Simulation summary

dissociation step *CHCCHC(C)CHC → *CCHC(C)CHC + *CH on the (10-11) facet of Ru by r²SCAN+rVV10//rev-vdW-DF2 (remark: the same calculation in rev-vdW-DF2 missed its lab check) → E<sub>a</sub> from the adsorbed reactant 0.63 eV